Computed values

Task: estimate the r2SCAN+rVV10 result for monoclinic LaPrBr₅ in P2₁/m.
Answer: distance to the next valence band of its spin 0.00 eV

Q: What does r2SCAN give for monoclinic SnNb(PO₄)₂ in C2/m?
A: The distance to the next valence band of its spin is 2.14 eV.

Task: estimate the r2SCAN+rVV10 result for monoclinic K₃PuSb₂Te₆ in C2/m.
Answer: distance to the next valence band of its spin 0.00 eV

Task: estimate the r2SCAN+U result for monoclinic Cu₂CoSiO₅ in C2/m.
Answer: distance to the next valence band of its spin 0.06 eV